Calculated properties

## α-cristobalite SiO2(101) surface with 4.9 single silanol groups per nm², band of the Si-O stretch of O bonded to Hf and Si (mixed with the Hf-O stretch of O bonded to Hf and Si; one mode per cell) at the reacting site before the step O-Hf(NEtMe)(OH)2* + H2O → O-Hf(OH)3* + HNEtMe (earlier: Hf(NEtMe)4 binds at O-H and loses NEtMe as HNEtMe, then H2O replaces the grafted group's NEtMe with OH, releasing HNEtMe (twice)), 1.6 nm² cell
PBEsol results
avg. bond length (stretching bonds): 1.615 Å

## clean Ru(0001), band of the C-O stretch of CO bonded to Ni (one mode per cell) at the reacting site after the step Ni(CO)4 → Ni(CO)3* + CO*, 1.0 nm² cell
rev-vdW-DF2 results
remark: the product may have lower forms
avg. bond length (stretching bonds): 1.150 Å

## Si(110) covered with hydrogen except at the reacting site, band of the Si-H stretch of SiH bonded to three Si (2 modes per cell) beside the reacting site before the step SiH3CH3(g) → SiH3* + CH3* (at two bonded surface atoms (bare Si and bare Si)), 1.3 nm² cell
rev-vdW-DF2 results
avg. bond length (stretching bonds): 1.506 Å

## aminated monoclinic HfO2(001) bearing 3.8 μ-NH2 and 3.8 μ-OH per nm², band of the symmetric N-H stretch of weakly hydrogen-bonded NH2 bonded to two Hf (2 modes per cell) at the reacting site after the step N-H* + HfCl4 → N-HfCl3* + HCl, 1.1 nm² cell
r2SCAN+rVV10 results
remark: the product may have lower forms
avg. bond length (stretching bonds): 1.017 Å
Cartesian interatomic force constant along the bond: 39.8 eV/Å²
H···Cl hydrogen bond distance: 2.46 Å

## amorphous InGaZnO4 with 6.9 OH per nm², band of the symmetric C-H stretch of CH3 bonded to Si (2 modes per cell) at the reacting site before the step O-H* + O-SiMe2(NMe2)* → (O)2SiMe2* + HNMe2 (earlier: SiMe2(NMe2)2 binds at O-H and loses NMe2 as HNMe2), 1.2 nm² cell
r2SCAN+rVV10 results
remark: one small patch, and a learned potential made the glass
avg. bond length (stretching bonds): 1.095 Å
Cartesian interatomic force constant along the bond: 29.9 eV/Å²